Ag2CdSiSSe3 (Cm), (010) surface, 8.2 Å film | HISS | electron affinity (EA): 4.15 eV
niobium gallium fluoride NbGaF6 (Fm-3m, #225), (001) face, 13.4 Å slab | PBEsol | electron affinity (EA): 4.44 eV
tetragonal bismuth chloride oxide, nanosheet, 1 monolayer | rSCAN | electron affinity (EA): 4.57 eV
AgCuGeSe3 (Cc, #9), (010) face, 18.1 Å slab | PBEsol | electron affinity (EA): 4.84 eV
Ag2CdGeSe3Te (Cm, #8), (010) face, 12.6 Å slab | GAM | electron affinity (EA): 4.58 eV
TlHF2 (I4/mcm), (100) surface, 11.7 Å film | HSE06 | electron affinity (EA): 2.84 eV
zinc telluride (ZnTe) (R-3m, #166), nanosheet, 1 monolayer | HSE06+D3 | electron affinity (EA): 3.72 eV; vs lab value: ZnTe (cubic, F-43m): electron affinity 3.5 eV
Pb4GeTe5 (I4, #79), (110) face, 14.2 Å slab | r²SCAN | electron affinity (EA): 3.28 eV